First-principles data

SevenNet-l3i5 (machine-learned potential) run on PtNiAl3 (space group P3m1, trigonal) finished: elastic stiffness constant C44 = 42.92 GPa, Poisson's ratio from the Hill-averaged bulk and shear moduli = 0.355, aggregate compressional wave velocity V_P = 5.426 km/s, polycrystalline transverse sound velocity = 2.572 km/s, elastic Debye temperature θ_D = 349.1 K
SevenNet-0 (machine-learned potential) run on La4BiSb (space group I4mm, tetragonal) finished: V/N = 33.7 A^3/atom
DFT-PBE run on HfSnS4 (space group Imma), (110) surface, 7.7 Å film finished: computed lowest direct bandgap = 0.933 eV
MS2 run on hcp aluminum (space group P63/mmc, hexagonal), (10-10) facet, 14.8 Å film finished: electronic density of states near the Fermi level (within about 0.4 eV) = 0.438 states/eV per atom